Nb4AlC2As (space group P-6m2), (11-20) surface, 4.8 Å film by DFT (r2SCAN) -> average nearest-neighbour interatomic distance 2.257 Å, separation of the film's two opposite outermost atomic planes 3.991 Å, smallest interatomic separation 2.074 Å